Simulation summary

formula & space group & functional & remark & result \\
\hline
LaZnPN & #160 & MACE-MPA-0 (machine-learned potential) & doubtful: it relaxed to a cell whose proportions differ from the given one's by over 8% & c$_{44}$ 20.42 GPa; VRH Poisson's ratio 0.353; v$_{L}$ (polycrystal) 3.775 km s⁻¹; aggregate shear-wave velocity V$_{S}$ 1.799 km s⁻¹; Debye temperature from elastic constants 221.2 K \\
CsGeSbCl$_{6}$ & #149 & PET-OMAD-S (machine-learned potential) & - & c$_{44}$ 5.58 GPa; VRH Poisson's ratio 0.360; v$_{L}$ (polycrystal) 2.523 km s⁻¹; aggregate shear-wave velocity V$_{S}$ 1.181 km s⁻¹; Debye temperature from elastic constants 121.2 K \\
In4NP2As & P-4m2 & PET-OMat-S (machine-learned potential) & - & c$_{44}$ 41.31 GPa; VRH Poisson's ratio 0.286; empirically predicted hardness H$_{V}$ 4.858 GPa; v$_{L}$ (polycrystal) 4.519 km s⁻¹; aggregate shear-wave velocity V$_{S}$ 2.475 km s⁻¹; Debye temperature from elastic constants 284.4 K \\
V$_{4}$AuC$_{2}$P & #187 & PET-OMat-S (machine-learned potential) & - & c$_{44}$ 88.94 GPa; VRH Poisson's ratio 0.295; v$_{L}$ (polycrystal) 6.213 km s⁻¹; aggregate shear-wave velocity V$_{S}$ 3.351 km s⁻¹; Debye temperature from elastic constants 487.9 K \\
CdGa2SnAs4 & I-42m & PET-MAD-S 1.6 (machine-learned potential) & - & c$_{44}$ 40.14 GPa; frequency of the highest optical mode at Γ in the computed cell 238.8 cm⁻¹; VRH Poisson's ratio 0.277; v$_{L}$ (polycrystal) 4.234 km s⁻¹; aggregate shear-wave velocity V$_{S}$ 2.352 km s⁻¹; Debye temperature from elastic constants 264.9 K \\
Sr2AuP & Fm-3m & SOGGA11 & - & c$_{44}$ 17.78 GPa; VRH Poisson's ratio 0.230; v$_{L}$ (polycrystal) 3.441 km s⁻¹; aggregate shear-wave velocity V$_{S}$ 2.038 km s⁻¹; Debye temperature from elastic constants 220.9 K \\
CaMgCu & #129 & MACE-MPA-0 (machine-learned potential) & - & c$_{44}$ 22.30 GPa; VRH Poisson's ratio 0.302; v$_{L}$ (polycrystal) 4.331 km s⁻¹; aggregate shear-wave velocity V$_{S}$ 2.307 km s⁻¹; Debye temperature from elastic constants 267.3 K \\
BaSrAg$_{2}$P$_{2}$ & #164 & PET-OMAD-S (machine-learned potential) & - & c$_{44}$ 32.39 GPa; VRH Poisson's ratio 0.240; v$_{L}$ (polycrystal) 4.201 km s⁻¹; aggregate shear-wave velocity V$_{S}$ 2.457 km s⁻¹; Debye temperature from elastic constants 281.9 K \\
Y$_{3}$RhZn$_{2}$ & #123 & MACE-MPA-0 (machine-learned potential) & - & c$_{44}$ 33.28 GPa; VRH Poisson's ratio 0.297; v$_{L}$ (polycrystal) 4.220 km s⁻¹; aggregate shear-wave velocity V$_{S}$ 2.269 km s⁻¹; Debye temperature from elastic constants 269.3 K \\
Cd$_{2}$Mg$_{2}$SSe$_{3}$ & #156 & MACE-MPA-0 (machine-learned potential) & - & c$_{44}$ 13.80 GPa; VRH Poisson's ratio 0.341; v$_{L}$ (polycrystal) 3.977 km s⁻¹; aggregate shear-wave velocity V$_{S}$ 1.952 km s⁻¹; Debye temperature from elastic constants 215.6 K \\
Mg$_{3}$Cu$_{2}$In & #123 & MACE-MPA-0 (machine-learned potential) & - & c$_{44}$ 27.38 GPa; VRH Poisson's ratio 0.296; v$_{L}$ (polycrystal) 4.076 km s⁻¹; aggregate shear-wave velocity V$_{S}$ 2.195 km s⁻¹; Debye temperature from elastic constants 277.8 K \\
WRh$_{5}$Al$_{4}$ & #123 & SevenNet-l3i5 (machine-learned potential) & - & c$_{44}$ 97.58 GPa; VRH Poisson's ratio 0.356; v$_{L}$ (polycrystal) 5.551 km s⁻¹; aggregate shear-wave velocity V$_{S}$ 2.627 km s⁻¹; Debye temperature from elastic constants 365.7 K \\
KSc$_{2}$NbO$_{6}$ & #146 & MACE-MPA-0 (machine-learned potential) & - & c$_{44}$ 41.64 GPa; VRH Poisson's ratio 0.291; v$_{L}$ (polycrystal) 6.744 km s⁻¹; aggregate shear-wave velocity V$_{S}$ 3.663 km s⁻¹; Debye temperature from elastic constants 514.0 K \\
Rb$_{2}$NbSeBr$_{5}$ & #107 & PET-MAD-S 1.6 (machine-learned potential) & - & c$_{44}$ 6.69 GPa; frequency of the highest optical mode at Γ in the computed cell 340.8 cm⁻¹; VRH Poisson's ratio 0.312; v$_{L}$ (polycrystal) 2.313 km s⁻¹; aggregate shear-wave velocity V$_{S}$ 1.210 km s⁻¹; Debye temperature from elastic constants 126.1 K \\
Sr$_{2}$Zn$_{2}$O$_{2}$SeTe & #156 & PET-OMat-S (machine-learned potential) & - & c$_{44}$ 21.51 GPa; VRH Poisson's ratio 0.293; v$_{L}$ (polycrystal) 4.050 km s⁻¹; aggregate shear-wave velocity V$_{S}$ 2.192 km s⁻¹; Debye temperature from elastic constants 257.2 K \\
SiSe$_{2}$ & #122 & PET-OMAD-S (machine-learned potential) & - & c$_{44}$ 25.22 GPa; VRH Poisson's ratio 0.209; v$_{L}$ (polycrystal) 3.172 km s⁻¹; aggregate shear-wave velocity V$_{S}$ 1.923 km s⁻¹; Debye temperature from elastic constants 215.3 K \\
GdCuO$_{2}$ & #194 & r2SCAN & - & c$_{44}$ 12.22 GPa; maximum atom-resolved spin moment 6.916 μB; VRH Poisson's ratio 0.380 \\
Mn$_{5}$Al$_{3}$ & #229 & HSE06 & - & c$_{44}$ 102.0 GPa; maximum atom-resolved spin moment 4.222 μB; VRH Poisson's ratio 0.265 \\
Sr$_{4}$GeSe$_{5}$ & #79 & PET-OMAD-S (machine-learned potential) & - & c$_{44}$ 15.48 GPa; VRH Poisson's ratio 0.255; v$_{L}$ (polycrystal) 4.000 km s⁻¹; aggregate shear-wave velocity V$_{S}$ 2.294 km s⁻¹; Debye temperature from elastic constants 248.1 K \\
Ti2AgNiAl2 & P-6m2 & SevenNet-l3i5 (machine-learned potential) & - & c$_{44}$ 43.97 GPa; VRH Poisson's ratio 0.347; v$_{L}$ (polycrystal) 5.515 km s⁻¹; aggregate shear-wave velocity V$_{S}$ 2.669 km s⁻¹; Debye temperature from elastic constants 359.7 K \\
FeIr7 & Fm-3m & PBEsol & not the ground state & c$_{44}$ 266.0 GPa; maximum atom-resolved spin moment 2.693 μB; VRH Poisson's ratio 0.235; v$_{L}$ (polycrystal) 5.487 km s⁻¹; aggregate shear-wave velocity V$_{S}$ 3.230 km s⁻¹; Debye temperature from elastic constants 444.5 K \\
MgY$_{2}$Li & #99 & PET-OMat-S (machine-learned potential) & - & c$_{44}$ 19.54 GPa; VRH Poisson's ratio 0.291; v$_{L}$ (polycrystal) 4.034 km s⁻¹; aggregate shear-wave velocity V$_{S}$ 2.190 km s⁻¹; Debye temperature from elastic constants 242.9 K \\
TiTaNiAu & P4mm & SevenNet-l3i5 (machine-learned potential) & - & c$_{44}$ 43.81 GPa; VRH Poisson's ratio 0.414; v$_{L}$ (polycrystal) 4.349 km s⁻¹; aggregate shear-wave velocity V$_{S}$ 1.666 km s⁻¹; Debye temperature from elastic constants 223.2 K \\
InGa3TlSb5 & R3m & PET-OMat-S (machine-learned potential) & - & c$_{44}$ 18.32 GPa; VRH Poisson's ratio 0.277; v$_{L}$ (polycrystal) 3.393 km s⁻¹; aggregate shear-wave velocity V$_{S}$ 1.885 km s⁻¹; Debye temperature from elastic constants 194.7 K \\
RhCuAl$_{2}$ & #123 & MACE-MPA-0 (machine-learned potential) & - & c$_{44}$ 100.6 GPa; VRH Poisson's ratio 0.339; v$_{L}$ (polycrystal) 6.081 km s⁻¹; aggregate shear-wave velocity V$_{S}$ 3.002 km s⁻¹; Debye temperature from elastic constants 423.0 K \\
NaNiCl3 & R-3 & HISS & - & c$_{44}$ 15.24 GPa; maximum atom-resolved spin moment 1.743 μB; VRH Poisson's ratio 0.290; v$_{L}$ (polycrystal) 4.439 km s⁻¹; aggregate shear-wave velocity V$_{S}$ 2.414 km s⁻¹; Debye temperature from elastic constants 288.7 K \\
K$_{2}$LiSb & #160 & PET-MAD-S 1.6 (machine-learned potential) & - & c$_{44}$ 11.71 GPa; VRH Poisson's ratio 0.167; v$_{L}$ (polycrystal) 3.361 km s⁻¹; aggregate shear-wave velocity V$_{S}$ 2.125 km s⁻¹; Debye temperature from elastic constants 216.0 K \\
ZrNi$_{6}$Si$_{4}$ & #187 & PET-OMat-S (machine-learned potential) & - & c$_{44}$ 93.82 GPa; VRH Poisson's ratio 0.314; v$_{L}$ (polycrystal) 6.484 km s⁻¹; aggregate shear-wave velocity V$_{S}$ 3.377 km s⁻¹; Debye temperature from elastic constants 487.6 K \\
Zn$_{2}$SnSe$_{4}$ & #82 & MACE-MPA-0 (machine-learned potential) & - & c$_{44}$ 26.65 GPa; VRH Poisson's ratio 0.259; v$_{L}$ (polycrystal) 3.466 km s⁻¹; aggregate shear-wave velocity V$_{S}$ 1.978 km s⁻¹; Debye temperature from elastic constants 218.7 K \\
LiCuS & P-6m2 & SG4 & - & c$_{44}$ 2.77 GPa; VRH Poisson's ratio 0.406 \\
YIn$_{3}$GaN$_{5}$ & #160 & PET-OMat-S (machine-learned potential) & - & c$_{44}$ 29.19 GPa; VRH Poisson's ratio 0.331; v$_{L}$ (polycrystal) 5.455 km s⁻¹; aggregate shear-wave velocity V$_{S}$ 2.742 km s⁻¹; Debye temperature from elastic constants 365.6 K \\
Ga4TeS3 & P3m1 & PET-MAD-S 1.6+D3(BJ) (machine-learned potential) & - & c$_{44}$ 10.78 GPa; VRH Poisson's ratio 0.250 \\